Relaxed structures from a DFT study of these cases:
- an O vacancy with added H near the interface of monoclinic HfO2(001) on amorphous SiO2
- an O vacancy near the interface of monoclinic HfO2(001) on amorphous SiO2

They can include metastable forms and reference structures, such as a clean host or a free molecule. Learned potentials proposed many of the starting structures, and made any amorphous part.

A periodic cell (HHf50O177Si39, net moment 1 μB), relaxed in r2SCAN:
267
Lattice="11.4649 0 0 0.1224 11.5557 0 0 0 26.6217" pbc="T T T"
O 0.536 4.083 0.046
O 10.497 1.837 0.095
O 2.89 8.648 0.094
O 7.946 8.839 0.103
O 3.457 11.325 0.082
O 1.184 6.734 0.208
O 6.165 4.167 0.292
O 2.789 2.301 0.508
O 9.655 5.302 0.525
O 0.597 9.318 0.519
O 7.459 0.252 0.627
Hf 5.685 11.406 0.688
O 5.468 7.015 0.756
Hf 3.557 6.786 0.957
Hf 10.004 9.023 0.974
Hf 0.788 2.242 1.212
Hf 7.771 4.498 1.234
Hf 9.134 0.792 1.398
Hf 4.742 3.198 1.38
Hf 2.423 10.109 1.548
Hf 0.147 5.59 1.58
O 3.627 4.902 1.745
Hf 6.839 7.991 1.673
O 1.204 0.322 1.766
O 8.319 2.693 1.795
O 5.873 9.732 1.886
O 10.646 7.362 1.995
O 5.494 1.456 2.361
O 10.148 10.698 2.397
O 0.934 3.782 2.535
O 7.768 6.173 2.456
O 3.312 8.367 2.567
O 10.829 1.761 2.73
O 8.63 8.681 2.717
O 6.312 4.033 2.816
O 1.702 6.287 2.811
O 3.884 10.982 2.764
O 3.571 2.867 3.23
O 10.356 5.134 3.235
O 8.167 0.574 3.291
O 1.274 9.754 3.274
O 5.912 7.593 3.496
Hf 0.235 0.019 3.646
Hf 7.167 2.31 3.683
Hf 2.646 4.632 3.69
Hf 9.518 6.986 3.708
Hf 4.861 9.364 3.743
Hf 4.003 1.067 4.024
Hf 10.884 3.366 4.147
Hf 1.8 7.946 4.126
Hf 8.691 10.311 4.094
Hf 6.344 5.699 4.168
O 1.964 0.808 4.393
O 6.677 10.047 4.45
O 8.877 3.074 4.48
O 4.346 5.407 4.468
O 11.253 7.583 4.551
O 5.898 1.327 5.036
O 10.576 10.566 5.041
O 1.339 3.654 5.09
O 8.248 5.943 5.108
O 3.679 8.264 5.158
O 11.174 1.484 5.321
O 4.398 10.742 5.341
O 6.625 3.797 5.383
O 2.093 6.101 5.405
O 8.974 8.401 5.366
O 3.628 2.06 5.904
O 1.395 8.987 5.92
O 8.31 11.284 5.938
O 10.528 4.384 5.964
O 5.985 6.605 6.049
Hf 1.621 1.759 6.268
Hf 8.507 4.071 6.34
Hf 10.878 8.647 6.333
Hf 6.307 10.973 6.294
Hf 3.957 6.378 6.372
Hf 9.933 0.433 6.7
Hf 5.35 2.763 6.716
Hf 3.139 9.671 6.739
Hf 0.805 5.091 6.774
Hf 7.729 7.358 6.782
O 2.169 11.465 7.023
O 8.95 2.224 7.07
O 4.403 4.55 7.13
O 6.738 9.133 7.094
O 11.345 6.884 7.212
O 10.921 10.296 7.642
O 6.25 1.059 7.662
O 1.695 3.375 7.696
O 8.61 5.671 7.755
O 4.037 7.977 7.765
O 0.136 1.32 7.92
O 4.818 10.542 7.931
O 7.049 3.646 8.001
O 2.482 5.944 8.032
O 9.378 8.221 8.027
O 8.882 0.114 8.535
O 2.049 9.332 8.514
O 4.331 2.453 8.551
O 11.224 4.76 8.609
O 6.692 7.047 8.681
Hf 7.95 1.9 8.895
Hf 5.693 8.821 8.937
Hf 1.131 11.15 8.857
Hf 3.372 4.238 8.969
Hf 10.269 6.547 9.058
Hf 4.773 0.619 9.288
Hf 0.227 2.935 9.333
Hf 7.144 5.225 9.437
Hf 9.406 9.849 9.358
Hf 2.518 7.576 9.455
O 2.768 0.289 9.642
O 9.676 2.592 9.705
O 7.419 9.552 9.721
O 5.131 4.905 9.873
O 0.559 7.14 9.916
O 11.292 10.179 10.195
O 6.662 0.855 10.275
O 2.098 3.197 10.287
O 9.003 5.446 10.376
O 4.462 7.751 10.398
O 0.52 1.034 10.51
O 5.16 10.248 10.517
O 7.37 3.322 10.577
O 2.866 5.63 10.629
O 9.73 7.96 10.729
O 4.409 1.614 11.098
O 2.126 8.855 11.114
O 11.33 3.916 11.217
O 8.98 10.974 11.155
Hf 2.38 1.248 11.482
Hf 9.3 3.63 11.539
O 6.75 6.124 11.513
Hf 4.75 5.953 11.623
Hf 7.077 10.433 11.617
Hf 0.141 8.268 11.733
Hf 6.237 2.17 11.845
Hf 10.79 11.547 11.766
Hf 3.859 9.5 11.904
Hf 1.607 4.61 12.029
Hf 8.458 7.012 12.359
O 7.552 8.743 12.373
O 2.981 11.17 12.351
O 5.136 3.822 12.575
O 1.5 6.874 12.574
O 11.008 9.852 12.708
O 2.609 2.897 12.815
O 7.184 0.574 12.975
O 7.991 2.828 13.011
O 9.387 4.96 13.048
O 4.032 7.747 13.001
O 5.443 10.472 13.095
O 0.573 0.689 13.186
O 10.519 7.085 13.191
O 3.357 5.41 13.26
Si 4.051 3.068 13.56
O 0.506 4.773 13.647
Si 2.759 6.895 13.589
H 9.597 0.841 13.712
O 4.818 1.563 13.651
Si 8.278 1.462 13.845
Si 10.617 5.581 13.928
Si 5.029 -0.001 14.268
O 8.052 6.889 14.33
O 1.57 9.803 14.259
Si 0.785 11.265 14.469
O 3.818 3.477 15.064
O 2.33 7.398 15.07
O 3.893 10.97 15.052
O 10.797 10.965 15.16
O 8.029 1.725 15.43
O 6.08 0.17 15.477
O 10.42 5.375 15.527
Si 1.594 8.774 15.53
O 8.945 9.059 15.537
O 1.518 0.417 15.677
Si 8.183 7.624 15.741
O 11.515 8.561 15.941
Si 10.336 9.687 16.042
Si 2.876 11.11 16.283
Si 6.74 1.345 16.362
O 6.72 7.852 16.374
Si 4.456 3.558 16.531
O 5.811 2.663 16.563
O 2.393 9.599 16.69
O 4.685 5.132 16.786
O 8.959 6.834 16.959
Si 10.211 5.823 17.066
O 3.417 0.33 17.523
O 3.335 2.992 17.539
O 0.073 6.572 17.611
O 4.525 7.691 17.637
O 10.178 10.174 17.56
O 7.09 0.755 17.821
Si 6.039 8.287 17.757
Si 4.137 6.14 17.932
O 6.247 9.873 17.884
O 2.557 5.997 18.111
O 9.979 4.637 18.193
Si 3.003 1.655 18.371
O 1.435 1.567 18.709
Si 1.146 6.351 18.788
Si 6.948 11.018 18.785
O 6.631 7.651 19.143
Si 9.989 10.501 19.115
O 4.911 5.657 19.267
O 8.392 10.605 19.414
O 10.644 0.313 19.465
O 3.941 1.699 19.67
Si 10.673 4.339 19.661
O 0.623 5.131 19.709
O 1.296 7.689 19.662
Si 0.3 1.401 19.856
O 10.96 2.787 19.955
Si 6.11 6.412 20.039
O 10.688 9.329 19.995
O 5.864 11.291 19.951
O 7.346 5.424 20.304
Si 0.689 8.886 20.533
O 1.761 10.114 20.478
Si 4.757 0.768 20.702
O 9.766 4.84 20.908
O 1.083 0.979 21.233
O 5.788 1.715 21.497
Si 8.301 4.994 21.536
O 5.465 6.826 21.479
O 3.6 0.018 21.586
Si 2.126 11.234 21.61
O 5.207 4.2 21.987
O 7.729 3.571 22.128
O 0.545 8.437 22.085
Si 6.224 2.993 22.359
Si 5.029 5.708 22.567
O 8.279 6.172 22.676
O 3.539 5.842 23.111
O 1.669 10.601 23.051
Si 0.723 9.308 23.432
O 6.058 2.467 23.891
O 5.996 5.834 23.86
Si 7.394 6.6 23.986
O 10.745 9.773 23.967
O 7.125 8.167 24.247
O 10.143 0.685 24.318
O 11.237 2.981 24.408
O 1.714 4.672 24.36
O 8.265 10.428 24.503
O 3.534 1.434 24.583
Si 3.221 5.178 24.565
O 1.336 8.391 24.608
O 10.716 5.502 24.75
Si 9.799 10.761 24.804
Si 4.813 2.431 24.898
O 4.148 3.893 24.933
Si 0.334 4.355 25.057
Si 11.097 1.605 25.197
O 8.152 6.024 25.304
Si 7.27 9.412 25.294
O 1.133 1.069 25.664
O 3.454 6.223 25.716
O 5.936 10.191 25.722
Si 9.695 6.217 25.774
Si 2.766 1.095 25.973
O 10.149 7.726 26.004
Si 1.389 8.219 26.205
O 5.227 1.83 26.367
O 9.975 10.77 26.421

A periodic cell (HHf50O177Si39, charge +2, net moment 1 μB), relaxed in r2SCAN:
267
Lattice="11.4649 0 0 0.1224 11.5557 0 0 0 26.6217" pbc="T T T"
O 10.491 1.849 0.103
O 0.532 4.087 0.05
O 2.903 8.648 0.099
O 7.953 8.848 0.112
O 3.451 11.33 0.087
O 1.195 6.737 0.23
O 6.161 4.162 0.318
O 2.792 2.305 0.508
O 9.656 5.309 0.54
O 0.607 9.318 0.516
O 7.462 0.275 0.615
Hf 5.694 11.412 0.648
O 5.494 7.019 0.741
Hf 3.584 6.791 0.939
Hf 10.014 9.024 0.968
Hf 0.788 2.25 1.206
Hf 7.772 4.508 1.244
Hf 9.137 0.796 1.388
Hf 4.726 3.191 1.361
Hf 2.421 10.112 1.538
Hf 0.144 5.592 1.574
Hf 6.844 8.007 1.668
O 1.2 0.326 1.775
O 8.325 2.704 1.825
O 3.637 4.918 1.769
O 5.87 9.745 1.891
O 10.654 7.37 2.019
O 5.486 1.469 2.36
O 10.147 10.708 2.411
O 0.927 3.789 2.54
O 7.768 6.184 2.475
O 3.305 8.37 2.575
O 10.829 1.767 2.742
O 8.632 8.685 2.732
O 1.683 6.284 2.841
O 3.867 10.983 2.78
O 6.323 4.042 2.852
O 3.547 2.862 3.217
O 10.333 5.128 3.238
O 8.149 0.568 3.28
O 1.259 9.751 3.273
O 5.894 7.589 3.491
Hf 0.233 0.018 3.636
Hf 7.175 2.31 3.678
Hf 2.648 4.635 3.678
Hf 9.515 6.984 3.705
Hf 4.855 9.366 3.73
Hf 4.004 1.074 4.002
Hf 10.875 3.373 4.137
Hf 1.792 7.95 4.111
Hf 8.695 10.32 4.081
Hf 6.344 5.712 4.169
O 1.96 0.812 4.408
O 8.874 3.05 4.537
O 4.347 5.394 4.504
O 6.681 10.035 4.468
O 11.248 7.566 4.585
O 5.887 1.338 5.036
O 1.321 3.662 5.097
O 8.239 5.948 5.135
O 10.569 10.565 5.054
O 3.668 8.265 5.166
O 11.167 1.487 5.342
O 4.396 10.742 5.348
O 2.089 6.107 5.427
O 8.97 8.407 5.395
O 6.635 3.814 5.45
O 3.624 2.095 5.896
O 1.386 9.009 5.917
O 8.306 11.338 5.924
O 10.519 4.425 5.962
O 5.978 6.649 6.056
Hf 1.621 1.768 6.246
Hf 10.879 8.659 6.324
Hf 6.313 10.981 6.271
Hf 8.517 4.084 6.365
Hf 3.957 6.393 6.362
Hf 9.927 0.438 6.693
Hf 5.339 2.769 6.706
Hf 3.128 9.678 6.717
Hf 0.795 5.108 6.753
Hf 7.721 7.368 6.781
O 2.167 11.475 7.035
O 6.758 9.159 7.141
O 9.008 2.263 7.17
O 4.434 4.583 7.175
O 11.364 6.914 7.271
O 6.245 1.079 7.655
O 1.683 3.405 7.698
O 10.904 10.308 7.653
O 8.595 5.697 7.791
O 4.022 7.997 7.785
O 0.138 1.325 7.946
O 4.808 10.548 7.924
O 7.075 3.639 8.129
O 2.471 5.961 8.05
O 9.37 8.226 8.074
O 8.831 0.091 8.53
O 4.292 2.454 8.535
O 2.014 9.334 8.515
O 11.16 4.756 8.603
O 6.66 7.05 8.71
Hf 1.121 11.145 8.843
Hf 7.974 1.884 8.932
Hf 5.677 8.837 8.938
Hf 3.383 4.264 8.957
Hf 10.28 6.573 9.063
Hf 4.759 0.615 9.216
Hf 0.248 2.953 9.291
Hf 2.522 7.588 9.441
Hf 9.39 9.847 9.362
Hf 7.138 5.262 9.473
O 2.746 0.294 9.65
O 7.394 9.566 9.783
O 9.716 2.403 9.906
O 5.144 4.867 9.947
O 0.544 7.166 10.011
O 6.6 0.89 10.245
O 11.222 10.301 10.215
O 2.085 3.236 10.28
O 9.009 5.49 10.412
O 4.437 7.772 10.417
O 5.102 10.269 10.523
O 0.528 1.128 10.559
O 2.867 5.672 10.62
O 7.436 3.352 10.815
O 9.753 8.065 10.813
O 4.359 1.657 11.035
O 2.103 8.889 11.114
O 11.338 3.994 11.154
O 8.948 11.042 11.187
Hf 2.41 1.296 11.438
Hf 9.396 3.746 11.525
O 6.74 6.211 11.539
Hf 4.738 6.017 11.621
Hf 7.035 10.507 11.599
Hf 10.56 0.232 11.678
Hf 6.076 2.224 11.798
Hf 0.184 8.3 11.769
Hf 3.798 9.562 11.946
Hf 1.61 4.669 12.011
Hf 8.402 7.112 12.433
O 2.825 11.206 12.406
O 7.56 8.865 12.453
O 1.485 6.878 12.601
O 5.138 3.851 12.654
O 11.384 10.216 12.689
O 9.488 1.982 12.764
O 2.569 2.947 12.811
O 7.178 0.926 12.89
O 3.989 7.798 13.03
O 5.444 10.631 13.025
O 9.277 4.892 13.149
O 3.355 5.423 13.228
O 10.479 7.063 13.189
O 0.439 0.846 13.294
O 4.675 1.59 13.632
Si 3.992 3.133 13.608
O 0.429 4.744 13.588
Si 2.755 6.892 13.624
Si 8.517 1.169 13.847
H 0.44 1.607 13.891
Si 10.558 5.555 13.967
O 1.572 9.418 14.159
Si 0.653 10.856 14.176
Si 4.99 0.065 14.269
O 8.028 6.9 14.373
O 10.71 10.712 15.02
O 3.943 10.873 15.042
O 3.763 3.534 15.104
O 2.344 7.191 15.157
O 8.101 1.874 15.266
O 1.419 0.098 15.368
O 6.139 0.289 15.36
O 10.446 5.35 15.561
Si 1.596 8.575 15.577
O 8.919 8.939 15.76
Si 8.126 7.518 15.855
O 11.511 8.423 15.976
Si 10.35 9.569 16.107
Si 2.789 11.01 16.163
Si 6.821 1.45 16.257
O 6.651 7.757 16.427
O 5.87 2.752 16.461
Si 4.48 3.606 16.55
O 2.397 9.496 16.639
O 4.691 5.175 16.816
O 8.856 6.626 17.015
Si 10.185 5.717 17.128
O 3.214 0.355 17.363
O 3.395 2.987 17.555
O 10.373 10.225 17.556
O 7.164 0.789 17.685
O 11.46 6.532 17.692
O 4.461 7.741 17.665
Si 5.982 8.322 17.776
O 6.259 9.91 17.775
Si 4.102 6.179 17.958
O 2.518 5.992 18.093
O 10.013 4.497 18.213
Si 2.945 1.64 18.319
O 1.384 1.653 18.694
Si 6.999 11.049 18.668
Si 1.122 6.31 18.827
Si 10.051 10.503 19.108
O 6.563 7.746 19.187
O 4.878 5.72 19.297
O 8.438 10.602 19.272
O 10.678 0.305 19.524
O 3.904 1.563 19.59
Si 10.682 4.285 19.717
O 0.638 5.069 19.738
O 1.286 7.646 19.693
Si 0.328 1.4 19.906
O 5.949 11.326 19.858
O 10.693 9.307 19.993
O 10.959 2.755 20.102
Si 6.082 6.475 20.068
O 7.333 5.495 20.296
Si 0.69 8.86 20.548
O 1.778 10.072 20.473
Si 4.784 0.723 20.642
O 9.746 4.864 20.9
O 1.184 0.951 21.224
O 5.754 1.739 21.424
Si 8.277 5.014 21.521
O 5.453 6.86 21.519
Si 2.193 11.183 21.598
O 3.798 11.485 21.55
O 5.182 4.218 21.97
O 7.697 3.581 22.077
O 0.533 8.429 22.101
Si 6.195 2.998 22.311
Si 5.017 5.715 22.577
O 8.269 6.161 22.691
O 1.727 10.568 23.046
O 3.526 5.846 23.122
Si 0.754 9.3 23.439
O 6.03 2.449 23.839
O 5.985 5.815 23.875
Si 7.382 6.581 23.996
O 10.795 9.791 24.003
O 10.131 0.693 24.329
O 7.12 8.149 24.26
O 11.219 2.989 24.411
O 1.713 4.658 24.367
O 8.288 10.405 24.502
O 3.519 1.425 24.574
Si 3.219 5.164 24.563
O 1.356 8.366 24.612
O 10.717 5.512 24.76
Si 9.813 10.762 24.811
Si 4.806 2.419 24.868
O 4.149 3.883 24.942
Si 0.328 4.357 25.057
Si 11.085 1.616 25.198
O 8.144 6.015 25.323
Si 7.282 9.4 25.286
O 1.122 1.086 25.682
O 3.454 6.204 25.724
O 5.95 10.187 25.715
Si 9.687 6.215 25.778
Si 2.759 1.098 25.967
O 10.148 7.722 26.022
Si 1.402 8.213 26.205
O 5.227 1.825 26.345
O 9.976 10.779 26.437

A periodic cell (HHf50O177Si39, charge -1), relaxed in r2SCAN:
267
Lattice="11.4649 0 0 0.1224 11.5557 0 0 0 26.6217" pbc="T T T"
O 10.495 1.854 0.117
O 0.536 4.1 0.067
O 2.886 8.661 0.119
O 7.937 8.847 0.123
O 3.452 11.337 0.098
O 1.172 6.752 0.218
O 6.153 4.179 0.303
O 2.778 2.313 0.514
O 9.647 5.318 0.542
O 0.589 9.33 0.535
O 7.458 0.266 0.628
Hf 5.683 11.421 0.691
O 5.451 7.025 0.786
Hf 3.538 6.795 0.987
Hf 9.994 9.037 0.996
Hf 0.78 2.253 1.24
Hf 7.755 4.513 1.251
Hf 9.124 0.809 1.42
Hf 4.728 3.208 1.389
Hf 0.133 5.604 1.603
Hf 2.409 10.12 1.575
Hf 6.819 8.01 1.698
O 1.195 0.337 1.788
O 8.307 2.708 1.808
O 3.608 4.907 1.758
O 5.847 9.751 1.894
O 10.631 7.376 2.014
O 5.472 1.463 2.357
O 10.13 10.71 2.41
O 7.748 6.186 2.472
O 0.912 3.793 2.556
O 3.291 8.375 2.589
O 8.613 8.692 2.738
O 10.813 1.768 2.751
O 6.292 4.042 2.824
O 1.689 6.295 2.824
O 3.856 10.988 2.795
O 3.546 2.873 3.238
O 10.335 5.144 3.249
O 8.145 0.585 3.299
O 1.246 9.76 3.286
O 5.894 7.609 3.517
Hf 0.211 0.027 3.676
Hf 7.141 2.321 3.7
Hf 2.62 4.637 3.716
Hf 9.494 6.996 3.733
Hf 4.836 9.376 3.773
Hf 3.971 1.076 4.047
Hf 8.664 10.326 4.121
Hf 10.86 3.376 4.176
Hf 6.318 5.709 4.189
Hf 1.775 7.956 4.153
O 1.934 0.806 4.423
O 8.852 3.074 4.5
O 4.319 5.42 4.476
O 6.652 10.063 4.462
O 11.228 7.58 4.577
O 5.864 1.341 5.035
O 1.313 3.663 5.11
O 8.223 5.954 5.124
O 10.55 10.578 5.062
O 3.649 8.277 5.177
O 11.148 1.495 5.348
O 6.596 3.805 5.385
O 2.064 6.107 5.422
O 8.952 8.411 5.39
O 4.372 10.752 5.365
O 3.591 2.066 5.913
O 1.361 9.004 5.93
O 8.278 11.307 5.949
O 10.498 4.4 5.979
O 5.957 6.603 6.066
Hf 1.587 1.758 6.31
Hf 6.274 10.979 6.324
Hf 8.473 4.079 6.362
Hf 3.924 6.382 6.397
Hf 10.85 8.644 6.368
Hf 9.903 0.44 6.737
Hf 5.316 2.769 6.73
Hf 0.772 5.095 6.809
Hf 7.699 7.364 6.815
Hf 3.1 9.683 6.776
O 8.948 2.248 7.111
O 4.356 4.55 7.136
O 6.701 9.138 7.101
O 2.142 11.477 7.069
O 11.33 6.893 7.252
O 6.204 1.069 7.653
O 1.647 3.376 7.719
O 10.881 10.291 7.67
O 8.579 5.668 7.774
O 3.996 7.979 7.779
O 0.095 1.312 7.954
O 7.008 3.65 7.988
O 2.444 5.944 8.046
O 4.776 10.54 7.954
O 9.35 8.207 8.059
O 8.841 0.112 8.546
O 1.993 9.325 8.523
O 4.272 2.448 8.552
O 11.176 4.762 8.642
O 6.66 7.052 8.687
Hf 7.898 1.901 8.91
Hf 1.068 11.142 8.922
Hf 3.322 4.233 8.989
Hf 5.657 8.825 8.964
Hf 10.246 6.555 9.116
Hf 4.684 0.623 9.326
Hf 0.166 2.93 9.391
Hf 9.392 9.85 9.393
Hf 7.117 5.227 9.452
Hf 2.491 7.581 9.483
O 2.685 0.255 9.717
O 7.387 9.547 9.717
O 9.627 2.507 9.821
O 5.093 4.909 9.854
O 0.53 7.158 9.978
O 6.589 0.857 10.229
O 2.048 3.191 10.311
O 11.256 10.178 10.263
O 8.964 5.473 10.405
O 4.43 7.738 10.4
O 0.432 1.072 10.544
O 7.33 3.322 10.53
O 5.116 10.234 10.534
O 2.821 5.626 10.628
O 9.725 7.997 10.783
O 4.32 1.595 11.117
O 2.123 8.884 11.113
O 8.961 10.919 11.15
O 11.272 3.89 11.263
O 6.717 6.117 11.516
Hf 2.278 1.219 11.578
Hf 9.204 3.598 11.629
Hf 4.719 5.925 11.626
Hf 7.046 10.444 11.616
Hf 6.183 2.182 11.829
Hf 0.15 8.353 11.777
Hf 10.515 0.18 11.863
Hf 1.567 4.601 12.031
Hf 3.847 9.495 11.956
Hf 8.43 7.018 12.367
O 7.521 8.74 12.38
O 2.988 11.159 12.43
O 5.052 3.831 12.509
O 1.484 6.927 12.587
O 7.213 0.651 12.796
O 11.24 10.045 12.822
O 2.553 2.901 12.86
O 7.751 2.964 13.003
O 4.036 7.713 13.009
O 0.624 0.718 13.12
O 9.385 4.989 13.06
O 5.467 10.496 13.08
O 3.309 5.389 13.225
O 10.498 7.14 13.213
Si 8.533 1.507 13.499
Si 4.023 3.076 13.547
H 9.393 0.149 13.58
Si 2.75 6.871 13.592
O 4.76 1.56 13.653
O 0.502 4.831 13.658
Si 10.606 5.622 13.937
O 1.702 9.56 14.166
Si 0.77 11.007 14.201
Si 5.064 0.012 14.266
O 8.039 6.863 14.346
O 3.939 3.574 15.037
O 2.396 7.249 15.127
O 4.054 10.859 15.138
O 8.3 1.673 15.169
O 10.906 10.834 15.174
O 6.218 0.242 15.349
O 1.575 0.233 15.395
O 10.415 5.373 15.533
Si 1.646 8.641 15.517
O 8.987 8.991 15.564
Si 8.194 7.579 15.764
O 0.09 8.41 15.868
Si 10.414 9.574 16.024
Si 7.012 1.404 16.128
Si 2.857 11.031 16.194
O 6.075 2.744 16.366
O 6.735 7.823 16.399
Si 4.676 3.574 16.46
O 2.387 9.525 16.661
O 4.82 5.144 16.823
O 8.95 6.778 16.994
Si 10.218 5.785 17.079
O 3.272 0.285 17.484
O 3.591 2.926 17.459
O 7.287 0.786 17.619
O 0.087 6.521 17.628
O 10.319 10.001 17.566
O 4.548 7.712 17.651
Si 6.061 8.326 17.758
O 6.327 9.912 17.818
Si 4.185 6.147 17.93
O 2.599 5.974 18.106
O 9.998 4.59 18.204
Si 3.045 1.666 18.286
O 1.476 1.794 18.635
Si 7.074 11.101 18.63
Si 1.177 6.301 18.786
Si 10.095 10.492 19.063
O 6.626 7.726 19.177
O 10.797 0.302 19.313
O 4.927 5.704 19.3
O 8.495 10.673 19.31
O 3.932 1.664 19.624
Si 10.691 4.303 19.673
O 0.658 5.07 19.705
O 1.287 7.632 19.68
Si 0.383 1.43 19.776
O 6.002 11.426 19.802
O 10.955 2.75 20.005
Si 6.123 6.47 20.059
O 10.736 9.373 20.056
O 7.368 5.487 20.313
Si 0.732 8.859 20.541
O 1.852 10.041 20.451
Si 4.822 0.773 20.616
O 9.78 4.837 20.909
O 1.204 0.943 21.114
O 5.787 1.745 21.464
Si 8.314 5.016 21.535
O 5.481 6.861 21.51
Si 2.224 11.197 21.538
O 3.831 11.504 21.504
O 5.194 4.224 21.98
O 7.716 3.599 22.118
O 0.594 8.434 22.103
Si 6.211 3.013 22.342
Si 5.033 5.726 22.576
O 8.301 6.181 22.692
O 1.737 10.613 22.999
O 3.546 5.871 23.132
Si 0.775 9.341 23.425
O 6.036 2.474 23.871
O 6.01 5.824 23.864
Si 7.402 6.601 23.995
O 10.803 9.833 23.959
O 10.121 0.714 24.343
O 7.119 8.165 24.263
O 11.242 2.997 24.43
O 1.714 4.693 24.373
O 8.294 10.402 24.502
O 3.519 1.445 24.59
Si 3.222 5.198 24.58
O 1.363 8.434 24.624
O 10.717 5.517 24.77
Si 9.819 10.771 24.812
Si 4.802 2.441 24.895
O 4.145 3.906 24.934
Si 0.337 4.372 25.079
Si 11.091 1.621 25.219
O 8.153 6.028 25.317
Si 7.278 9.415 25.304
O 1.123 1.067 25.673
O 3.452 6.234 25.739
O 5.949 10.21 25.718
Si 9.693 6.232 25.791
Si 2.756 1.103 25.984
O 10.14 7.745 26.012
Si 1.387 8.238 26.22
O 5.221 1.844 26.363
O 9.98 10.776 26.43
